DFT results

VH(O)Cl2···BH2Cl product complex formed by gas-phase ligand exchange between VOCl3 and BH3, multiplicity: singlet by ωB97X-D3(BJ) -> B-Cl distance (bond that the reaction forms) 1.81 Å, B-Cl Mayer bond order (bond that the reaction forms) 1.12
zinc-blende SiGe in F-43m, vacancy of Ge, an ordered alloy, charge -1, spin 1/2, about Cs symmetry, nucleus: Si with 3 Ge at 2.42 to 2.46 Å, with the most spin by r2SCAN on HSE06 geometries (remark: a lower, rearranged state exists; the state is in doubt; the ground state is unsure; the isotropic part lacks core polarization) -> isotropic ²⁹Si hyperfine coupling a -385 MHz, axial ²⁹Si hyperfine coupling b (A∥ = a + 2b) -24.4 MHz
amorphous Al2O3 with 7.2×10¹⁴ OH/cm², tricarbonyl(cycloheptatriene)molybdenum adsorbed on a full inhibitor layer of ethanol (bound by EtOH + OH* → C2H5O* + H2O; 5.4 per nm²), less one molecule per cell,, cell footprint 1.11 nm², gas pressure set to 10 Pa by transition-state theory on HSE06-D3(BJ)//r2SCAN+rVV10 (remark: not checked against measurements; one patch of a glass that a learned potential made; the slab has a lower form; with estimated vibrations) -> log10 of the equilibrium fractional coverage by the intact molecule, ignoring reactions (250 °C) -6.4
the aqueous equilibrium [TaO(OH)4(H2O)]⁻ + H2O2 ⇌ [Ta(O2)(OH)4(H2O)]⁻ + H2O, ligand, in any protonation state: peroxide by ωB97M-V/SMD//B3LYP-D4 with 12 explicit outer waters plus a DLPNO-CCSD(T) correction found without them (remark: not checked against measurements, and ωB97M-V/SMD's mean absolute error on binding constants is 1.8 log units) -> log10 of the equilibrium constant at 25 °C 6.2
free-standing ZrO2 slab (parent phase: tetragonal P42/nmc, orientation: (110), cation layers: 4), 2 adsorbed H2O per face per 26 Å² surface unit cell, indices based on a 3.6 × 3.6 × 5.2 Å unit cell by r2SCAN on r2SCAN+rVV10 geometries (remark: the same calculation in r2SCAN+rVV10 missed its lab check; the bare film was held to its symmetry) -> energy change from the bare film (per H2O taken up, negative if favorable) -1.944 eV
perovskite CaTiO3 with 1 Mg for Ti and 2 La for Ca in 8 formula units, lowest arrangement found, stress-free, space group P1, pseudocubic axes a ≤ b ≤ c by DFT (PBEsol) (remark: not checked against measurements) -> lattice constant a 3.829 Å, lattice constant b 3.842 Å, lattice constant c 3.852 Å, volume per formula unit 56.67 Å³
SrPt2 in Fd-3m, r2SCAN structure by r2SCAN with spin–orbit coupling + Boltzmann transport with a constant relaxation time (remark: the same calculation in r2SCAN missed its lab check on Hall coefficients for a constant mean free path; the mean Hall coefficient's sign depends on the scattering that is assumed) -> ordinary weak-field Hall coefficient at 295 K (negative if electron-like) 2.31 ×10⁻¹⁰ m³/C
two-atom system of uncharged Cr and La in free space, ΔE = E_pair − ΣE_atom, lowest electronic state identified by scalar-relativistic MP2 (remark: not checked against measurements) -> interaction energy (0.4 Å apart) 3984.8 eV, interaction energy (0.45 Å apart) 2849.8 eV, interaction energy (0.5 Å apart) 2037.5 eV, interaction energy (0.6 Å apart) 1094.1 eV, interaction energy (0.7 Å apart) 638.0 eV, interaction energy (0.8 Å apart) 390.9 eV